{"formula": "TlSbS4", "sg": "P4/nbm", "xc": "rev-vdW-DF2", "crystallographic density D_x [g/cm^3]": 5.31, "density of states at the Fermi level [per eV per atom]": 0.008}